According to HSE, ordered Ta$_{0.5}$Nb$_{0.5}$P (C2, #5) has a ΔE$_f$ of -1.15 eV/atom.